Ca2In4S5O3 (Cm) by SevenNet-0+D3(BJ) (machine-learned potential) (remark: doubtful: the cell and its end members may not have kept one structure) → energy relative to the composition-weighted average of CaIn$_2$O$_4$ and CaIn$_2$S$_4$ in their Fd-3m forms 54.77 meV per atom